With optB88-vdW//rev-vdW-DF2, we obtain for an adlayer of iPr-amd on Al/Cu-terminated θ-CuAl2(101) (1.88 nm² cell, iPr-amd: N,N'-diisopropylacetamidinate) (remark: not checked against measurements; the surface itself rearranges) a mean formation energy per adsorbate at 2.1 per nm², referenced to CH4(g), NH3(g) and H2(g) of 5.29 eV.